Simulation summary

Formula & Space group & Functional & Cell volume per atom [Å³ per atom] \\
\hline
orthorhombic In5 Mg2 Pd3 & Cmc2$_1$ & DFT-r2SCAN & 20.3 \\